Computed values

## SnPbBr4 [P2/m], +5.4% shear strain between [010] and [001]
rVV10 results
me*: 0.37 mₑ